First-principles data

Calculations on ordered PbSn2Se2.5Te0.5 in P3m1 with GW (G₀W₀@HSE06) yield a computed energy gap of 0.37 eV. Calculations on BiTlSeTe in P-6m2 with PBEsol yield a c13 of 28.00 GPa, a c33 of 56.25 GPa, a c44 of 23.41 GPa, a polycrystalline Poisson's ratio ν (Hill average) of 0.297, a polycrystalline longitudinal sound velocity of 2.753 km s⁻¹ and a transverse elastic wave velocity in the polycrystal of 1.480 km s⁻¹.